Calculated properties

tetragonal TaPt5Zn4 (P4/mmm, no. 123); r2SCAN; EFG Vzz (Ta) 1.94 ×10²¹ V/m²; modulus of the tantalum nuclear quadrupole coupling e²Qq/h 148 MHz; position of the highest-frequency peak in the tantalum NQR spectrum 31.8 MHz
NbMnCoPt (Pmmm); r2SCAN + SOC; orbital moment μL of Co for b-axis magnetisation 0.032 μ_B; orbital moment μL of Pt for b-axis magnetisation 0.004 μ_B